First-principles data

Formula & Symmetry & Theory & Mean plasma frequency [eV] \\
\hline
AcTe2S & Cmcm & r2SCAN+rVV10, from the Fermi surface & 6.38 \\
ScHfAl & P63/mmc & r2SCAN, from the Fermi surface & 3.14 \\
C14 ScOs$_2$ & - & r2SCAN, from the Fermi surface & 4.05 \\
orthorhombic Ba$_4$Bi$_3$O$_{11}$ & Amm2, #38 & r2SCAN, from the Fermi surface & 1.30 \\
tetragonal Ca$_5$SnBr$_4$ & I4/m, #87 & r2SCAN, from the Fermi surface & 3.01 \\
rhombohedral ZnAl$_4$ & R$\bar{3}$m, #166 & r2SCAN, from the Fermi surface & 10.61 \\
trigonal AuSn$_2$ & P$\bar{3}$m1, #164 & r2SCAN+rVV10, from the Fermi surface & 8.82 \\
tetragonal calcium tetraboride (CaB$_4$) & P4/mbm, #127 & r2SCAN, from the Fermi surface & 2.75 \\
monoclinic Bi$_4$InS$_7$ & Cm, #8 & r2SCAN+rVV10, from the Fermi surface & 2.12 \\
orthorhombic Sc$_3$Zr$_2$ & Cmcm, #63 & r2SCAN+rVV10, from the Fermi surface & 2.52 \\
rhombohedral TlPb$_6$Bi$_3$ & R$\bar{3}$m, #166 & r2SCAN+rVV10, from the Fermi surface & 6.67 \\
tetragonal Ag$_2$SeS & P$\bar{4}$m2, #115 & r2SCAN+rVV10, from the Fermi surface & 4.39 \\
tetragonal Sn$_2$SbAs$_3$ & I4/mmm, #139 & r2SCAN+rVV10, from the Fermi surface & 8.59 \\
CdIn & I41md & r2SCAN, from the Fermi surface & 7.40 \\
rhombohedral Hf$_{14}$Zr$_2$C$_9$ & R$\bar{3}$m, #166 & r2SCAN, from the Fermi surface & 2.12 \\
cubic TiTa$_3$C$_4$ & Pm$\bar{3}$m, #221 & r2SCAN, from the Fermi surface & 7.21 \\
rhombohedral Y$_2$AsTe & R$\bar{3}$m, #166 & r2SCAN+rVV10, from the Fermi surface & 4.03 \\
W3O6(P2O7) & Amm2 & r2SCAN+rVV10, from the Fermi surface & 2.69 \\
Y2SbTe4 & Cmcm & r2SCAN, from the Fermi surface & 4.93 \\
Ba2HfNbO6 & Fm-3m & r2SCAN+rVV10, from the Fermi surface & 3.38 \\
tetragonal Au$_2$In$_3$Ga & P$\bar{4}$m2, #115 & r2SCAN, from the Fermi surface & 7.23 \\
hexagonal niobium disulphide (NbS$_2$) & P6$_3$mc, #186 & r2SCAN, from the Fermi surface & 4.31 \\
orthorhombic Er$_{15}$Ga$_2$Si$_{14}$ & Immm, #71 & r2SCAN+rVV10, from the Fermi surface & 3.38 \\
cubic Li$_5$Cu$_{12}$Al$_{12}$ & I$\bar{4}$3m, #217 & r2SCAN, from the Fermi surface & 3.42 \\